Calculated properties

When the reaction TiCpCl2* → TiCpCl* + Cl* on Si-terminated C54-TiSi2(111) is calculated with rev-vdW-DF2 (remark: this method missed its lab check), the activation barrier relative to the adsorbed reactant is 0.18 eV.
We ran optB88-vdW//rev-vdW-DF2 on *CH$_2$NH → *CHNH + *H on RuAl(100) (Al-terminated) (remark: the same calculation in rev-vdW-DF2 missed its lab check) and found that its activation barrier relative to the adsorbed reactant is 0.61 eV and its transition-state energy referenced to the vapour-phase reactant is -1.21 eV.
When *Mo(CH$_2$CHCHCH$_2$) → *Mo(CH$_2$CHCHCH) + *H over Mo(110) is calculated with optB88-vdW//rev-vdW-DF2 (remark: the same calculation in rev-vdW-DF2 missed its lab check), the activation barrier relative to the adsorbed reactant is 0.70 eV.
We ran rev-vdW-DF2 on the reaction Ti(N(CH3)2)2(NH)Cl* → Ti(N(CH3)2)2Cl* + NH* on N/Ti-terminated TiN(100) (remark: this method missed its lab check) and found that its activation barrier relative to the adsorbed reactant is 2.71 eV.
When the surface reaction cyclo[C(CCHO)CCHCHCH](ads) → cyclo[C(CCO)CCHCHCH](ads) + H(ads) on Rh(211) is calculated with RPBE//rev-vdW-DF2, the activation barrier relative to the adsorbed reactant is 0.74 eV.
When the reaction Mo((CH3)3CN)2* → Mo(CH3C(CH2)(CH3)N)((CH3)3CN)* + H* on Mo/N-terminated β-Mo2N(001) is calculated with rev-vdW-DF2 (remark: this method missed its lab check; the program warned about an electronic state), the activation barrier relative to the adsorbed reactant is 0.84 eV.
When the reaction AlI2* → AlI* + I* on Al/Sc-terminated Al3Sc(111) is calculated with rev-vdW-DF2 (remark: this method missed its lab check), the activation barrier relative to the adsorbed reactant is 0.08 eV.
We ran RPBE//rev-vdW-DF2 on the reaction AlHBr* → AlH* + Br* on Al-terminated Al3Ta(110) and found that its activation barrier relative to the adsorbed reactant is 0.58 eV.
We ran r²SCAN+rVV10//rev-vdW-DF2 on the reaction Al(CH3)3* → Al(CH3)2* + CH3* on Al/Ni-terminated NiAl(110) precovered with 5.3 CH3 per nm² (0.94 nm² cell) (remark: the same calculation in rev-vdW-DF2 missed its lab check on clean surfaces' barriers; the saddle has no imaginary mode on a rigid slab) and found that its activation barrier relative to the adsorbed reactant is 0.15 eV, its transition-state energy referenced to the vapour-phase reactant is -0.98 eV and its E$_{TS}$(covered) − E$_{TS}$(clean), both relative to the gas phase is 0.04 eV.
When *SiI$_2$CH$_3$ → *SiICH$_3$ + *I over Cu(111) is calculated with optB88-vdW//rev-vdW-DF2 (remark: the same calculation in rev-vdW-DF2 missed its lab check; the saddle is mainly another motion than the bond's breaking; further bonds break past the saddle; the top lies below the separated reactants or products), the activation barrier relative to the adsorbed reactant is 0.31 eV.
When the surface reaction *HF → *F + *H on the Ru(0001) surface already carrying 9.8 fluorine atoms per nm² (1.02 nm² cell) is calculated with rev-vdW-DF2 (remark: this method missed its lab check on clean surfaces' barriers; an adsorbed state may be short-lived; the barrier may be too high, as the path starts above the reactants' lowest state; the layer rearranges into a higher form than its reference, and a lower one may exist), the activation barrier relative to the adsorbed reactant is 1.62 eV.
We ran optB88-vdW//rev-vdW-DF2 on the reaction AlCl3I* → AlCl3* + I* on Al-terminated γ-TiAl(110) (remark: the same calculation in rev-vdW-DF2 missed its lab check) and found that its activation barrier relative to the adsorbed reactant is 0.76 eV.
We ran optB88-vdW//rev-vdW-DF2 on *CH$_3$C(N)N → *CH$_3$CN + *N over Co(0001) (remark: the same calculation in rev-vdW-DF2 missed its lab check; the program warned about an electronic state) and found that its activation barrier relative to the adsorbed reactant is 0.78 eV.
When the reaction Me-amd* → CH3NC(CH2)NCH3* + H* on Si-terminated CoSi2(111) (Me-amd: N,N'-dimethylacetamidinate) is calculated with r²SCAN+rVV10//rev-vdW-DF2 (remark: the same calculation in rev-vdW-DF2 missed its lab check), the activation barrier relative to the adsorbed reactant is 0.85 eV.
When Ir(CF$_3$C(O)CC(CF$_3$)O)(CO)$_2$(a) → Ir(CO)$_2$(a) + CF$_3$C(O)CC(CF$_3$)O(a) on iridium (111) is calculated with rev-vdW-DF2 (remark: this method missed its lab check; the barrier may be far too high, as the path may not begin at the reactant's lowest pose), the activation barrier relative to the adsorbed reactant is 0.50 eV.
When SiClF$_3$* → SiClF$_2$* + F* on the Si-terminated (10$\bar{1}$1) surface of hexagonal MoSi$_2$ is calculated with rev-vdW-DF2 (remark: this method missed its lab check), the activation barrier relative to the adsorbed reactant is 0.92 eV and the transition-state energy referenced to the vapour-phase reactant is 0.64 eV.
When the reaction HCl* → Cl* + H* on Ni/Si-terminated NiSi(111) precovered with 2.6 Si per nm² (1.16 nm² cell) is calculated with optB88-vdW//rev-vdW-DF2 (remark: the same calculation in rev-vdW-DF2 missed its lab check on clean surfaces' barriers), the activation barrier relative to the adsorbed reactant is 0.16 eV, the reverse E$_a$ relative to isolated adsorbed products is 1.50 eV, the transition-state energy referenced to the vapour-phase reactant is -0.14 eV and the E$_{TS}$(covered) − E$_{TS}$(clean), both relative to the gas phase is 0.07 eV.
We ran optB88-vdW//rev-vdW-DF2 on the surface dissociation step CH$_3$CC* + * → CH$_2$CC* + H* on Co/Si-terminated CoSi(100) (remark: the same calculation in rev-vdW-DF2 missed its lab check) and found that its activation barrier relative to the adsorbed reactant is 1.14 eV.
We ran rev-vdW-DF2 on the reaction Ti(N(CH3)2)(Cp)* → Ti(N(CH3)2)* + (Cp)* on Al-terminated Al3Ti(110) (remark: this method missed its lab check; the program warned about an electronic state) and found that its activation barrier relative to the adsorbed reactant is 2.28 eV.
When the surface dissociation step AlHF$_2$* + * → AlHF* + F* on Al/Ir-terminated IrAl(110) is calculated with optB88-vdW//rev-vdW-DF2 (remark: the same calculation in rev-vdW-DF2 missed its lab check; a bond is so stretched that an adsorbate may be little more than its pieces; the saddle has no imaginary mode on a rigid slab), the activation barrier relative to the adsorbed reactant is 1.16 eV.
We ran optB88-vdW//rev-vdW-DF2 on the surface dissociation step Hf(NH$_3$)* + * → Hf(NH$_2$)* + H* on Hf/N-terminated HfN(100) (remark: the same calculation in rev-vdW-DF2 missed its lab check; the program warned about an electronic state; the barrier may be too low, as DFT didn't follow the whole path) and found that its activation barrier relative to the adsorbed reactant is 0.32 eV.
When *SiClF → *SiCl + *F on NiSi$_2$(111) (Si-terminated) is calculated with RPBE//rev-vdW-DF2, the activation barrier relative to the adsorbed reactant is 0.68 eV.
When breakdown of Al(C2H5)Cl2 already adsorbed on Al/Co-terminated CoAl(110) into AlCl2* and C2H5* is calculated with RPBE//rev-vdW-DF2, the activation barrier relative to the adsorbed reactant is 0.77 eV and the transition-state energy referenced to the vapour-phase reactant is 0.02 eV.
When the reaction SiH3OH* → SiH2OH* + H* on Ru/Si-terminated CsCl-type RuSi(110) is calculated with optB88-vdW//rev-vdW-DF2 (remark: the same calculation in rev-vdW-DF2 missed its lab check; it probably has a faster way to split), the activation barrier relative to the adsorbed reactant is 0.35 eV and the transition-state energy referenced to the vapour-phase reactant is -1.21 eV.
We ran optB88-vdW//rev-vdW-DF2 on the reaction CH3CCCCH2* → CH3CC* + CH2C* on Al/Rh-terminated RhAl(110) (remark: the same calculation in rev-vdW-DF2 missed its lab check) and found that its activation barrier relative to the adsorbed reactant is 1.31 eV.
We ran rev-vdW-DF2 on *Ta(NH$_2$)I$_4$ → *Ta(HI)(NH)I$_3$ on ε-TaN(10$\bar{1}$1) (N-terminated) (remark: this method missed its lab check; the barrier may be far too high, as the path may not begin at the reactant's lowest pose; only an estimate, as no saddle converged; a reactant or product has no intact minimum) and found that its activation barrier relative to the adsorbed reactant is 3.15 eV.
When the reaction Pt(CH3)(cod)* → Pt(CH3)* + cod* on Si-terminated PtSi(011) (axes b < a < c) (cod: 1,5-cyclooctadiene) is calculated with r²SCAN+rVV10//rev-vdW-DF2 (remark: the same calculation in rev-vdW-DF2 missed its lab check; a much lower path may exist; DFT didn't follow the whole path), the activation barrier relative to the adsorbed reactant is 1.60 eV.
When the surface reaction SiCl$_3$N(C(CH$_3$)(NCH$_3$))(CH$_3$)(ads) → SiCl$_2$N(C(CH$_3$)(NCH$_3$))(CH$_3$)(ads) + Cl(ads) on δ-Ni$_2$Si(100) (Ni termination, b < a < c setting) is calculated with RPBE//rev-vdW-DF2 (remark: a lower, chelated state may have been missed; DFT didn't follow the whole path; the reactant is unbound in this method, so this means little), the activation barrier relative to the adsorbed reactant is 0.74 eV.
We ran RPBE//rev-vdW-DF2 on CF$_3$CCHC(CF$_3$)O* → CF$_3$CCHC(CF$_2$)O* + F* on the Al-terminated θ-CuAl$_2$(001) surface (remark: the surface itself rearranges) and found that its activation barrier relative to the adsorbed reactant is 0.37 eV.